Relaxed structures from a DFT study of interstitial Be at the As core of the 90° Shockley partial in BAs (F-43m)

They can include metastable forms and reference structures, such as a clean host or a free molecule. Learned potentials proposed many of the starting structures, and made any amorphous part.

The defect in the dipole's cell (As288B288Be), relaxed in r2SCAN:
577
Lattice="16.5858 -16.6472 0.0114 18.557 16.6472 -0.0169 0 0 13.5337" pbc="T T T"
As 17.336 -14.207 0.028
B 19.247 -13.493 0.025
As 13.267 -11.476 0.015
As 19.152 -11.418 0.015
B 15.223 -10.755 0.015
B 21.069 -10.695 0.008
As 9.271 -8.71 0.006
As 15.192 -8.67 0.011
As 21.039 -8.638 0.005
B 17.152 -7.971 0.011
As 17.175 -5.891 0.011
B 7.262 -5.178 0.006
B 13.255 -5.189 0.007
B 19.138 -5.197 0.009
B 24.93 -5.246 0.001
As 24.976 -3.198 0.006
As 30.674 -3.238 0.017
As 7.198 -3.082 0.001
As 13.337 -3.097 0.008
As 19.221 -3.122 0.013
B 26.907 -2.573 0.008
B 3.233 -2.429 0.026
B 15.348 -2.422 0.011
B 21.187 -2.431 0.009
As 21.345 -0.354 0.019
As 32.38 -0.395 0.046
As 15.563 -0.344 0.025
B 17.545 0.347 0.015
B 23.311 0.325 0.02
B 1.025 0.353 0.047
As 29.975 2.298 0.026
As 17.775 2.422 0.011
As 23.64 2.392 0.013
As 6.492 2.493 0.005
As 12.058 2.554 0.02
B 19.758 3.118 0.013
B 25.692 3.053 0.037
B 31.922 3.092 0.005
B 13.992 3.176 0.006
As 25.795 5.147 0.005
As 14.072 5.228 0
As 19.875 5.195 0.006
B 27.808 5.798 -0.001
B 16.015 5.9 0.001
B 21.854 5.881 0.008
As 16.054 7.961 0
As 21.899 7.966 0.003
B 17.996 8.658 -0.001
B 23.869 8.655 0.002
As 12.195 10.672 -0.011
As 17.986 10.729 0
As 23.862 10.751 -0.002
B 14.123 11.364 -0.002
B 19.925 11.431 0.001
As 19.855 13.508 0.005
B 15.973 14.165 0.006
As 27.043 -0.539 0.073
As 3.013 -0.335 0.071
B 30.417 0.242 0.069
B 6.75 0.395 0.077
B 11.599 0.568 0.296
B 9.947 0.564 0.993
As 9.321 2.544 1.525
B 10.279 -5.138 1.647
As 10.305 -3.015 1.588
B 7.363 5.979 1.64
As 14.411 -14.231 1.715
B 16.337 -13.506 1.714
As 16.231 -11.433 1.707
As 22.039 -11.386 1.691
B 12.243 -10.806 1.703
B 18.168 -10.73 1.705
As 12.228 -8.691 1.695
As 18.134 -8.655 1.701
As 23.931 -8.632 1.673
B 8.284 -7.982 1.702
B 14.202 -7.982 1.704
B 20.076 -7.954 1.698
B 25.874 -7.983 1.685
As 8.292 -5.852 1.691
As 14.224 -5.884 1.704
As 20.097 -5.886 1.699
As 25.876 -5.949 1.689
B 27.818 -5.323 1.692
B 16.205 -5.199 1.705
B 22.047 -5.201 1.692
As 27.827 -3.303 1.693
As 4.256 -3.102 1.718
As 16.29 -3.116 1.711
As 22.121 -3.133 1.697
B 29.725 -2.573 1.712
B 24.075 -2.466 1.697
B 6.213 -2.367 1.728
B 12.382 -2.361 1.682
B 18.277 -2.427 1.708
As 24.212 -0.388 1.712
As 18.453 -0.349 1.719
B 20.435 0.344 1.718
B 26.164 0.284 1.71
B 33.289 0.336 1.72
B 14.683 0.36 1.728
As 26.699 2.306 1.698
As 14.889 2.438 1.7
As 20.702 2.416 1.711
As 3.645 2.459 1.71
B 28.855 2.939 1.693
B 16.847 3.122 1.703
B 22.722 3.096 1.723
B 5.523 3.201 1.688
B 11.173 3.307 1.681
As 28.815 5.083 1.69
As 16.956 5.196 1.695
As 22.828 5.18 1.705
As 11.199 5.314 1.685
B 24.83 5.845 1.709
B 13.139 5.935 1.688
B 18.916 5.891 1.696
As 13.159 7.974 1.687
As 18.964 7.968 1.693
As 24.865 7.957 1.696
B 15.096 8.65 1.692
B 20.922 8.664 1.694
As 15.086 10.702 1.695
As 20.916 10.748 1.694
B 17.009 11.413 1.693
B 22.871 11.456 1.693
As 16.944 13.481 1.697
B 18.856 14.197 1.696
As 18.658 16.291 1.709
As 29.478 -0.545 1.76
As 12.722 -0.286 1.766
B 3.983 0.378 1.773
As 6.045 -0.264 1.868
As 9.845 -0.238 3.024
B 8.351 3.283 3.248
B 9.406 -2.305 3.289
As 27.043 -0.585 3.3
As 8.327 5.309 3.31
As 17.336 -14.204 3.409
B 19.247 -13.488 3.408
As 13.279 -11.461 3.395
As 19.15 -11.418 3.397
B 15.232 -10.749 3.397
B 21.072 -10.709 3.389
As 9.274 -8.7 3.39
As 15.199 -8.665 3.394
As 21.04 -8.647 3.387
B 11.243 -7.969 3.382
B 17.156 -7.969 3.393
B 22.974 -7.956 3.371
As 17.179 -5.89 3.393
As 22.985 -5.907 3.382
As 11.255 -5.847 3.366
B 24.928 -5.257 3.379
B 13.247 -5.17 3.396
B 19.14 -5.197 3.391
B 7.313 -5.12 3.394
As 24.96 -3.215 3.387
As 30.663 -3.217 3.407
As 13.305 -3.071 3.407
As 19.228 -3.122 3.393
As 7.306 -2.979 3.39
B 26.897 -2.596 3.38
B 3.217 -2.432 3.403
B 15.331 -2.413 3.406
B 21.193 -2.433 3.393
As 21.374 -0.358 3.403
As 32.375 -0.38 3.399
As 2.993 -0.337 3.421
As 15.534 -0.336 3.446
B 17.53 0.349 3.423
B 23.351 0.294 3.43
B 30.415 0.282 3.386
B 1.022 0.356 3.408
B 11.783 0.393 3.442
As 29.986 2.348 3.378
As 17.774 2.424 3.398
As 23.698 2.361 3.415
As 12.019 2.483 3.369
As 6.469 2.562 3.394
B 25.792 2.999 3.422
B 13.966 3.14 3.387
B 19.757 3.12 3.396
B 31.932 3.108 3.379
As 25.828 5.119 3.405
As 14.058 5.208 3.38
As 19.877 5.199 3.389
B 27.828 5.819 3.385
B 16.007 5.887 3.385
B 21.859 5.889 3.39
B 10.249 5.978 3.369
As 10.25 8.006 3.374
As 16.049 7.952 3.382
As 21.907 7.978 3.385
B 12.198 8.645 3.379
B 17.991 8.653 3.384
B 23.884 8.676 3.383
As 12.194 10.68 3.38
As 17.982 10.725 3.384
As 23.889 10.785 3.38
B 14.12 11.378 3.39
B 19.92 11.428 3.384
As 19.846 13.504 3.385
B 15.968 14.176 3.386
B 6.93 0.566 3.691
B 8.573 0.558 4.399
As 9.189 2.528 4.926
As 10.293 -3.014 5.038
B 7.37 5.968 5.027
As 14.402 -14.229 5.099
B 16.332 -13.51 5.1
As 16.23 -11.434 5.092
As 22.036 -11.378 5.089
B 12.272 -10.767 5.085
B 18.167 -10.733 5.09
As 12.245 -8.669 5.076
As 18.131 -8.659 5.086
As 23.936 -8.635 5.059
B 8.285 -7.982 5.083
B 14.213 -7.97 5.084
B 20.071 -7.961 5.08
B 25.875 -7.968 5.073
As 8.292 -5.856 5.082
As 14.233 -5.88 5.082
As 20.091 -5.896 5.081
As 25.877 -5.933 5.077
B 27.82 -5.294 5.08
B 16.213 -5.198 5.085
B 22.034 -5.215 5.075
B 10.273 -5.138 5.064
As 27.815 -3.261 5.082
As 22.109 -3.158 5.079
As 4.237 -3.119 5.085
As 16.301 -3.119 5.087
B 24.045 -2.497 5.08
B 29.691 -2.507 5.082
B 6.174 -2.37 5.081
B 12.334 -2.355 5.12
B 18.287 -2.426 5.085
As 24.331 -0.474 5.076
As 29.558 -0.408 5.083
As 18.479 -0.349 5.094
B 20.451 0.345 5.086
B 27.55 0.279 5.085
B 33.286 0.338 5.092
B 3.865 0.375 5.125
B 14.561 0.366 5.149
As 26.967 2.317 5.079
As 14.87 2.438 5.089
As 20.709 2.418 5.082
As 3.64 2.466 5.091
B 16.837 3.118 5.084
B 22.726 3.099 5.08
B 28.945 3.057 5.078
B 5.526 3.221 5.09
B 11.125 3.182 5.056
As 28.87 5.148 5.072
As 11.172 5.244 5.057
As 16.953 5.194 5.078
As 22.832 5.182 5.077
B 13.118 5.902 5.07
B 18.914 5.889 5.077
B 24.832 5.854 5.075
As 13.148 7.952 5.068
As 18.962 7.965 5.075
As 24.865 7.961 5.072
B 15.09 8.635 5.072
B 20.92 8.661 5.074
As 15.084 10.69 5.072
As 20.912 10.743 5.073
B 17.007 11.413 5.074
B 22.865 11.446 5.071
As 16.944 13.486 5.076
B 18.861 14.199 5.079
As 18.674 16.294 5.089
As 5.811 -0.284 5.172
As 12.488 -0.262 5.242
As 8.679 -0.266 6.403
As 11.268 -5.868 6.749
B 9.144 -2.334 6.664
B 23.357 0.294 6.734
As 23.699 2.361 6.744
B 25.792 2.999 6.736
B 8.347 3.263 6.659
As 25.828 5.119 6.745
As 8.318 5.294 6.714
B 10.247 5.959 6.746
As 10.249 7.995 6.749
As 17.337 -14.205 6.796
B 19.248 -13.492 6.793
As 13.278 -11.459 6.782
As 19.151 -11.417 6.783
B 15.231 -10.747 6.785
B 21.069 -10.696 6.776
As 9.276 -8.7 6.776
As 15.197 -8.662 6.779
As 21.038 -8.639 6.773
B 11.248 -7.98 6.765
B 17.155 -7.968 6.779
B 22.974 -7.953 6.755
As 17.177 -5.889 6.779
As 22.986 -5.904 6.764
B 24.929 -5.254 6.774
B 7.263 -5.178 6.773
B 13.258 -5.185 6.774
B 19.139 -5.197 6.775
As 24.961 -3.21 6.771
As 30.661 -3.219 6.759
As 7.199 -3.081 6.769
As 13.338 -3.095 6.776
As 19.226 -3.122 6.778
B 26.9 -2.596 6.784
B 3.235 -2.428 6.792
B 15.35 -2.421 6.778
B 21.192 -2.433 6.77
As 21.376 -0.358 6.765
As 32.374 -0.381 6.777
As 3.019 -0.334 6.838
As 15.563 -0.343 6.791
B 17.544 0.347 6.778
B 30.415 0.282 6.782
B 1.035 0.356 6.812
B 6.751 0.396 6.845
As 29.986 2.348 6.78
As 17.774 2.422 6.773
As 6.491 2.494 6.773
As 12.057 2.554 6.787
B 19.756 3.119 6.768
B 31.932 3.109 6.779
B 13.99 3.177 6.773
As 14.071 5.228 6.767
As 19.875 5.196 6.768
B 27.828 5.819 6.759
B 16.014 5.9 6.767
B 21.854 5.883 6.764
As 16.055 7.959 6.765
As 21.899 7.967 6.765
B 12.196 8.64 6.757
B 17.996 8.658 6.765
B 23.869 8.658 6.762
As 12.193 10.677 6.758
As 17.987 10.729 6.765
As 23.862 10.753 6.763
B 14.118 11.375 6.752
B 19.926 11.432 6.766
As 19.857 13.508 6.77
B 15.965 14.175 6.762
As 27.055 -0.584 6.874
B 11.598 0.568 7.064
B 9.947 0.565 7.761
As 9.321 2.544 8.292
As 23.931 -8.632 8.441
B 10.279 -5.138 8.415
As 10.305 -3.015 8.357
B 12.383 -2.361 8.45
As 29.482 -0.547 8.405
B 22.722 3.095 8.437
B 11.173 3.307 8.448
As 22.829 5.179 8.449
B 24.83 5.845 8.442
B 7.363 5.98 8.408
As 24.865 7.957 8.448
As 15.086 10.702 8.449
As 14.411 -14.231 8.481
B 16.337 -13.506 8.485
As 16.231 -11.433 8.476
As 22.039 -11.386 8.458
B 12.243 -10.807 8.472
B 18.169 -10.73 8.474
As 12.228 -8.691 8.464
As 18.134 -8.655 8.469
B 8.285 -7.982 8.468
B 14.202 -7.982 8.472
B 20.076 -7.954 8.466
B 25.874 -7.983 8.456
As 8.292 -5.852 8.46
As 14.224 -5.884 8.472
As 20.097 -5.886 8.466
As 25.876 -5.948 8.461
B 27.818 -5.324 8.468
B 16.206 -5.199 8.472
B 22.047 -5.201 8.459
As 27.826 -3.305 8.47
As 4.255 -3.102 8.485
As 16.29 -3.117 8.477
As 22.121 -3.132 8.463
B 29.724 -2.575 8.453
B 24.076 -2.467 8.464
B 6.213 -2.367 8.495
B 18.277 -2.427 8.471
As 24.215 -0.388 8.451
As 12.722 -0.286 8.533
As 18.455 -0.349 8.476
B 20.438 0.344 8.459
B 26.166 0.284 8.459
B 33.289 0.336 8.458
B 3.983 0.378 8.542
B 14.683 0.36 8.494
As 26.699 2.306 8.46
As 14.889 2.438 8.466
As 20.703 2.416 8.454
As 3.645 2.459 8.478
B 28.855 2.939 8.463
B 16.847 3.123 8.466
B 5.523 3.201 8.456
As 28.815 5.083 8.456
As 16.956 5.196 8.46
As 11.199 5.314 8.452
B 13.139 5.936 8.455
B 18.916 5.891 8.459
As 13.159 7.974 8.453
As 18.964 7.968 8.458
B 15.096 8.65 8.452
B 20.922 8.664 8.457
As 20.916 10.748 8.459
B 17.009 11.413 8.454
B 22.871 11.456 8.458
As 16.944 13.481 8.451
B 18.855 14.197 8.457
As 18.658 16.291 8.464
As 6.045 -0.265 8.636
As 9.845 -0.238 9.792
B 8.351 3.283 10.015
B 22.975 -7.953 10.14
As 11.252 -5.853 10.135
As 22.989 -5.901 10.149
As 30.676 -3.237 10.15
B 9.406 -2.305 10.057
As 27.043 -0.539 10.096
As 32.383 -0.394 10.131
B 30.418 0.241 10.101
B 23.314 0.326 10.145
As 29.975 2.297 10.132
As 23.641 2.392 10.147
As 12.02 2.483 10.136
B 25.692 3.053 10.121
As 25.795 5.146 10.146
As 14.059 5.207 10.147
As 19.877 5.198 10.15
As 8.327 5.309 10.078
B 27.808 5.798 10.145
B 21.859 5.887 10.145
B 10.249 5.976 10.137
As 10.251 8.004 10.142
As 16.049 7.954 10.147
As 21.907 7.976 10.147
B 12.199 8.641 10.147
B 17.992 8.653 10.149
B 23.884 8.672 10.143
As 12.197 10.675 10.149
As 17.981 10.725 10.148
As 23.889 10.783 10.145
B 14.124 11.366 10.143
B 19.919 11.427 10.149
B 15.976 14.166 10.142
As 17.335 -14.205 10.177
B 19.247 -13.488 10.176
As 13.268 -11.479 10.163
As 19.151 -11.418 10.165
B 15.224 -10.757 10.167
B 21.072 -10.708 10.157
As 9.27 -8.711 10.161
As 15.194 -8.673 10.162
As 21.042 -8.645 10.155
B 11.237 -7.978 10.15
B 17.153 -7.972 10.161
As 17.177 -5.893 10.16
B 13.244 -5.174 10.164
B 19.139 -5.197 10.158
B 24.93 -5.248 10.152
B 7.312 -5.12 10.161
As 24.975 -3.199 10.154
As 13.304 -3.074 10.174
As 19.225 -3.122 10.16
As 7.305 -2.98 10.158
B 26.907 -2.573 10.155
B 3.214 -2.433 10.169
B 15.331 -2.415 10.173
B 21.19 -2.431 10.155
As 21.349 -0.354 10.152
As 2.987 -0.338 10.188
As 15.536 -0.337 10.211
B 17.533 0.348 10.185
B 1.012 0.354 10.172
B 11.784 0.393 10.209
As 17.775 2.424 10.16
As 6.47 2.561 10.162
B 13.968 3.139 10.154
B 19.76 3.119 10.151
B 31.923 3.09 10.153
B 16.008 5.888 10.15
As 19.844 13.504 10.15
B 6.93 0.566 10.459
B 8.572 0.558 11.167
As 9.19 2.527 11.692
As 12.223 -8.7 11.843
As 23.937 -8.634 11.826
B 20.074 -7.957 11.847
B 25.875 -7.968 11.84
As 8.29 -5.859 11.848
As 14.225 -5.892 11.849
As 20.094 -5.889 11.849
As 25.88 -5.931 11.844
B 27.822 -5.293 11.847
B 22.042 -5.204 11.842
B 10.272 -5.14 11.83
As 27.832 -3.257 11.848
As 22.111 -3.139 11.847
As 10.292 -3.016 11.805
B 29.74 -2.577 11.849
B 24.063 -2.485 11.848
B 6.171 -2.371 11.848
As 24.158 -0.416 11.849
As 26.595 2.34 11.846
As 20.695 2.422 11.849
B 28.899 2.899 11.845
B 22.701 3.11 11.847
B 11.125 3.181 11.823
As 28.806 5.064 11.84
As 11.173 5.242 11.823
As 16.955 5.195 11.845
As 22.819 5.19 11.844
B 13.12 5.9 11.837
B 18.917 5.887 11.844
B 24.817 5.862 11.842
B 7.37 5.968 11.793
As 13.15 7.949 11.835
As 18.963 7.964 11.841
As 24.859 7.964 11.839
B 15.09 8.635 11.839
B 20.921 8.658 11.841
As 15.085 10.691 11.839
As 20.911 10.741 11.84
B 17.007 11.411 11.841
B 22.864 11.442 11.838
As 16.944 13.483 11.843
B 18.859 14.197 11.846
As 14.397 -14.241 11.866
B 16.329 -13.515 11.867
As 16.227 -11.439 11.859
As 22.037 -11.378 11.856
B 12.24 -10.821 11.852
B 18.166 -10.734 11.857
As 18.131 -8.658 11.853
B 8.281 -7.986 11.85
B 14.2 -7.989 11.851
B 16.207 -5.205 11.852
As 4.235 -3.121 11.852
As 16.297 -3.123 11.854
B 12.334 -2.356 11.886
B 18.283 -2.428 11.852
As 29.719 -0.533 11.851
As 18.472 -0.35 11.86
As 5.808 -0.285 11.939
B 26.067 0.169 11.85
B 20.443 0.348 11.853
B 33.26 0.325 11.859
B 3.861 0.374 11.892
B 14.563 0.366 11.916
Be 27.889 0.484 11.851
As 14.873 2.437 11.856
As 3.64 2.466 11.858
B 16.842 3.118 11.85
B 5.526 3.221 11.857
As 18.661 16.291 11.857
As 12.489 -0.263 12.008
As 8.678 -0.267 13.169
B 9.143 -2.334 13.431
B 8.347 3.263 13.425
B 11.242 -7.989 13.531
B 22.975 -7.95 13.521
As 11.265 -5.874 13.514
As 22.989 -5.9 13.53
As 8.319 5.294 13.48
B 10.247 5.957 13.512
As 10.25 7.993 13.515
B 12.197 8.636 13.523
